DFT results

Within Boltzmann equation in PET-MAD, on a structure that the potential relaxed and DFT didn't, CdTeO3 in #62 (temperature: 300) is found to have a ratio of coherences' conductivity κC to total lattice thermal conductivity at 300 K (Boltzmann equation, machine-learned force field) of 11 %, a 4-phonon scattering normalised by total scattering for heat-transporting modes at 300 K (phonon Boltzmann equation, MLFF) of 7 % and a Λ at κ_cum/κL = 0.5 (MLP-based phonon BTE, 300 K) of 11.5 nm.